When the N_O defect in amorphous InGaZnO4 (at an O site originally bonded to Ga at 1.92 Å, Zn at 2.00 Å, Ga at 2.11 Å, In at 2.25 Å) is calculated with r2SCAN (remark: a learned potential made the glass; not checked against measurements, and a related check on crystals missed; a single hole may be bound too weakly; one site in one model), the (0/+) thermodynamic transition level below the conduction band edge is 0.85 eV, the (-/0) thermodynamic transition level below the conduction band edge is 0.79 eV, the (0/+) thermodynamic transition level above the valence band edge is 0.45 eV and the (-/0) thermodynamic transition level above the valence band edge is 0.51 eV.